Computed values

r²SCAN predicts that MgRu2Si [Fm-3m] has an interband ε2 (0.5 eV) of 22, an interband ε2 (0.75 eV) of 6.2, an interband ε2 (1 eV) of 2.8, an interband ε2 (1.25 eV) of 2.0, an interband ε2 (1.5 eV) of 1.7 and an interband ε2 (2 eV) of 3.0.